Calculated properties

OsAl (Pm-3m), Ga migration by the vacancy mechanism, on Al's site, paired with a vacancy of Al by r2SCAN meta-GGA (remark: in the lowest pair an atom of Os has filled the Al vacancy and left its own site empty) => Bader charge of Ga (in the lowest state) 0.54 e, magnetic moment of Ga (in the lowest state) 0 μB, relaxation volume (in the lowest state) -0.6 Å³, shortest Ga-Os distance (in the lowest state) 2.58 Å, shortest Ga-Al distance (in the lowest state) 2.94 Å
one Ga atom on substrate-free monolayer 1H-MoSe2 with an isolated O_Se point defect in the top Se sublayer, adsorption site on approach from below by r²SCAN+rVV10 => Bader charge of Ga 0.59 e, Hirshfeld moment of Ga 0.01 μB, net spin moment 1 μB, shortest Ga-Se distance 2.73 Å
Nb2N (P-31m), Ga migration by the vacancy mechanism, on Nb's site, paired with a vacancy of Nb by r2SCAN meta-GGA => Bader charge of Ga (in the lowest state) -0.01 e, magnetic moment of Ga (in the lowest state) 0 μB, relaxation volume (in the lowest state) -1.9 Å³, shortest Ga-N distance (in the lowest state) 2.02 Å, shortest Ga-Nb distance (in the lowest state) 2.60 Å
rutile (titanium dioxide), Ga_Ti–H_i complex, charge 0, atom: Ga with 6 O at 1.94 to 2.03 Å, part of the defect by r2SCAN meta-GGA => Bader charge of Ga (ground state) 2.03 e
clean β-Ga2O3(010) surface, surface Ga atom (bonded to 4 O, and to C of the adsorbate; 0.3 Å above the adsorbate-free surface's top heavy atom) beside reacted hexafluorobutadiene (split into F (on Ga) and C4F5 (on Ga and O)), surface coverage 0.73 nm⁻² by r²SCAN on r²SCAN+rVV10 geometries (remark: the surface is metastable, as it has a lower form; other products may be lower) => Bader charge of Ga (ground state) 1.72 e, Bader charge of Ga (with the core hole, counting its charge) 2.02 e
hexagonal gallium nitride, Vac_N–H_i complex, q = +2 by r2SCAN meta-GGA (remark: the H fills the vacancy) => Bader charge of Ga (mean over 3 atoms 2.1 Å from the defect's centre) 1.52 e, Bader charge of Ga (one atom 2.4 Å from the defect's centre) 1.53 e, Bader charge of N (mean over 3 atoms 3.1 Å from the defect's centre) -1.59 e, Bader charge of N (mean over 8 atoms 3.2 Å from the defect's centre) -1.59 e, Bader charge of Ga (one atom 3.2 Å from the defect's centre) 1.63 e, Bader charge of N (one atom 3.3 Å from the defect's centre) -1.60 e
MoC (P-6m2), interstitial Ga by r2SCAN meta-GGA => Bader charge of Ga 0.44 e, magnetic moment of Ga 0 μB, relaxation volume 16.2 Å³, shortest Ga-C distance 1.87 Å, shortest Ga-Mo distance 2.34 Å
Si(100)-(2×1), with one Br on each dimer atom, Ga atom (in C2H6Ga; bonded to 2 C, and to Br of the surface) of reacted GaMe3 (split into C2H6BrGa (with Br from the slab, with no bond to the surface) and CH3 (on Si)), coverage 0.85 per nm² by r²SCAN on r²SCAN+rVV10 geometries (remark: other products may be lower) => Bader charge of Ga (ground state) 1.26 e, Bader charge of Ga (with the core hole, counting its charge) 1.50 e, adsorbate's gain of Bader electrons with the core hole (which overstates the charge transfer) 0.35
a-InGaZnO4 functionalized with OH at 6.9 groups/nm², surface Ga atom (bonded to 5 O; 4.8 Å below the adsorbate-free surface's top heavy atom) beside the adsorbed product of the step O-H* + O-Ta(NMe2)4* → (O)2Ta(NMe2)3* + HNMe2 (earlier: Ta(NMe2)5 binds at O-H and loses NMe2 as HNMe2), surface coverage 0.86 nm⁻² by r²SCAN on r²SCAN+rVV10 geometries (remark: one small patch, and a learned potential made the glass; the surface is metastable, as it has a lower form; the product may have lower forms) => Bader charge of Ga (ground state) 1.87 e, Bader charge of Ga (with the core hole, counting its charge) 2.24 e
3C-gallium phosphide, N_P–H_i complex, charge +1, atom: Ga with 1 N at 2.06 Å and 3 P at 2.35 to 2.40 Å, 2.1 Å from the defect by r2SCAN meta-GGA => Bader charge of Ga (ground state) 0.97 e, change in the Bader charge of Ga (from the perfect crystal) 0.17 e
HfZrO4 (Pc), C on O's site next to Ga on Hf's site, polar orthorhombic phase, Hf and Zr in alternate (001) planes, charge +3, on the O site with 2 Zr at 2.04 to 2.16 Å and 1 Hf at 2.13 Å, atom: Ga with 4 O at 1.83 to 2.16 Å and 1 C at 1.94 Å, part of the defect by r2SCAN meta-GGA => Bader charge of Ga (ground state) 1.78 e
wurtzite AlN (P63mc), Ga on Al's site next to Ge on Al's site, charge +1, atom: Ga with 4 N at 1.93 to 1.98 Å, part of the defect by r2SCAN meta-GGA => Bader charge of Ga (ground state) 1.61 e